DFT results

The band of the O-H stretch of OH bonded to La and Si (one mode per cell) at the reacting site before the step La-O-H* + HfCl4 → La-O-HfCl3* + HCl (earlier: LaCp3 binds at O-H and loses Cp as CpH, then H2O replaces the grafted group's Cp with OH, releasing CpH (twice)) on low-cristobalite SiO₂(101) (single-silanol coverage: 4.9 nm⁻²) (1.6 nm² supercell) was studied in rev-vdW-DF2 (remark: such values missed their lab check in r2SCAN+rVV10; other bonds also changed, which the equation doesn't show), where its harmonic wavenumber equals 3635 cm-1.